Computed values

compound; case; functional; remark; average bulk-referenced IP of the two surfaces [eV]
a free-standing (111) film of 3 cation layers cut from monoclinic (P21/c) HfO2; with 4 × (O replaced by 2 F) on each face per 49 Å² cell; r2SCAN+rVV10; "the same calculation in HSE06 missed its lab check; the k-mesh can miss a band edge"; 9.75